## TiN(111), with a full layer of O in the places of the next N, and H on one O in three, aniline adsorbed, 0.93 nm² cell
r2SCAN+rVV10 results
remark: not checked against measurements
molecular adsorption energy (negative if bound): -0.91 eV

## amorphous SiO2 surface bearing 4.1 OH groups per nm², ethanol adsorbed, 1.45 nm² cell
ωB97M-V//r2SCAN+rVV10 results
remark: not checked against measurements; one patch of a glass that a learned potential made; the slab has a lower form
molecular adsorption energy (negative if bound): -0.96 eV

## bare Ru(0001), tris(dimethylamino)silane adsorbed on a full inhibitor layer of (dimethylamino)trimethylsilane (bound by SiMe3(NMe2) → SiC5H14N* + ½ H2; 1.9 per nm²), 1.57 nm² cell
rev-vdW-DF2//r2SCAN+rVV10 results
remark: not checked against measurements
molecular adsorption energy (negative if bound): -0.51 eV

## amorphous Si3N4 with 4.3 NH2 and 4.3 NH per nm², (cyclopentadienyl)tris(dimethylamido)hafnium adsorbed on a full inhibitor layer of butyltrihydroxysilane (bound by Si(nBu)(OH)3 + NH2* → SiC4H11O3* + NH3; 3.4 per nm²), 1.16 nm² cell
HSE06-D3(BJ)//r2SCAN+rVV10 results
remark: not checked against measurements; one patch of a glass that a learned potential made; the slab has a lower form
molecular adsorption energy (negative if bound): -0.70 eV

## bare Cu(111), bis(tert-butylimido)bis(dimethylamido)molybdenum adsorbed, 1.48 nm² cell
optB88-vdW//r2SCAN+rVV10 results
remark: not checked against measurements
molecular adsorption energy (negative if bound): -1.43 eV

## clean (110) surface of tungsten, bis(cyclopentadienyl)dimethylhafnium adsorbed on a full inhibitor layer of (dimethylamino)trimethylsilane (bound by SiMe3(NMe2) → SiC5H14N* + ½ H2; 2.0 per nm²), 1.48 nm² cell
r2SCAN+rVV10 results
remark: not checked against measurements
molecular adsorption energy (negative if bound): -0.65 eV

## Cu2O(100) with 5.6 bridging OH per nm² (a model of copper's native oxide), H2 adsorbed on a full inhibitor layer of bis(dimethylamino)dimethylsilane (bound by SiMe2(NMe2)2 + H* → SiC4H12N* + C2H7N; 1.4 per nm²), 1.43 nm² cell
optB88-vdW//r2SCAN+rVV10 results
remark: r2SCAN+rVV10 missed its lab check on layers' densities and losses
molecular adsorption energy (negative if bound): -0.04 eV

## clean (110) surface of molybdenum, trimethylgallium adsorbed on a full inhibitor layer of butanethiol (bound by BuSH → C4H9S* + ½ H2; 5.9 per nm²), 1.54 nm² cell
optB88-vdW//r2SCAN+rVV10 results
remark: not checked against measurements
molecular adsorption energy (negative if bound): -0.51 eV

## amorphous Al2O3 surface bearing 7.2 OH groups per nm², dimethylbis(methylcyclopentadienyl)hafnium adsorbed, 2.22 nm² cell
optB88-vdW//r2SCAN+rVV10 results
remark: not checked against measurements; includes a surface proton's move; one patch of a glass that a learned potential made; the slab has a lower form
molecular adsorption energy (negative if bound): -1.20 eV

## amorphous HfO2 surface bearing 6.7 OH groups per nm², tetrakis(ethylmethylamido)hafnium adsorbed on a full inhibitor layer of (dimethylamino)trimethylsilane (bound by SiMe3(NMe2) + H* → SiC3H9* + C2H7N; 2.5 per nm²), 1.19 nm² cell
ωB97M-V//r2SCAN+rVV10 results
remark: not checked against measurements; one patch of a glass that a learned potential made
molecular adsorption energy (negative if bound): -1.13 eV

## clean (111) surface of platinum, tetrakis(dimethylamido)hafnium adsorbed on a full inhibitor layer of acetylacetone (enol) (bound by Hacac → C5H7O2* + ½ H2; 2.4 per nm²), 1.67 nm² cell
rev-vdW-DF2//r2SCAN+rVV10 results
remark: not checked against measurements
molecular adsorption energy (negative if bound): -0.68 eV

## amorphous TiO2 surface bearing 4.1 OH groups per nm², tricarbonyl(trimethylenemethane)ruthenium adsorbed on a full inhibitor layer of acetylacetone (enol) (bound by Hacac + OH* → C5H7O2* + H2O; 2.0 per nm²), less one molecule per cell,, 1.46 nm² cell
ωB97M-V//r2SCAN+rVV10 results
remark: not checked against measurements; one patch of a glass that a learned potential made
molecular adsorption energy (negative if bound): -0.85 eV

## clean (0001) surface of cobalt, HfCl4 adsorbed, 0.84 nm² cell
optB88-vdW//r2SCAN+rVV10 results
remark: not checked against measurements
molecular adsorption energy (negative if bound): -1.86 eV

## a-MoO3 surface (4.1 OH nm⁻²) representing the native oxide of molybdenum, dichlorobis(cyclopentadienyl)hafnium adsorbed, 1.46 nm² cell
rev-vdW-DF2//r2SCAN+rVV10 results
remark: not checked against measurements; one patch of a glass that a learned potential made
molecular adsorption energy (negative if bound): -0.86 eV